Q: What does DFT-HSE06 give for Sn$_{2}$In$_{3}$Ag$_{2}$(110) (No. 12) (8.4 Å thick film)?
A: The theoretical energy band gap is 0.0 eV.

Task: estimate the DFT-PBEsol result for the (100) surface of BaAg2InSn (Imm2) (9.4 Å film).
Answer: theoretical energy band gap 0.0 eV

Task: estimate the HISS result for a (001) slab of Ca$_{2}$SiO$_{4}$ (dicalcium silicate) (No. 15) (11.9 Å thick film).
Answer: theoretical energy band gap 6.4 eV

Q: What does HISS give for the (100) surface of Ag2In3 (C2/m) (13.5 Å film)?
A: The theoretical energy band gap is 0.0 eV.

Task: estimate the HSE12 result for ScSeS(100) (No. 2) (3.7 Å thick film).
Answer: theoretical energy band gap 1.8 eV

Q: What does DFT-HSE06 give for Pt$_{2}$RhRu$_{5}$ (No. 156)?
A: The theoretical energy band gap is 0.0 eV.

Task: estimate the DFT-r2SCAN result for Pt$_{3}$Cr (No. 194).
Answer: theoretical energy band gap 0.0 eV

Q: What does DFT-HSE06 give for Ni6AuAg3InSn (P3m1)?
A: The theoretical energy band gap is 0.0 eV.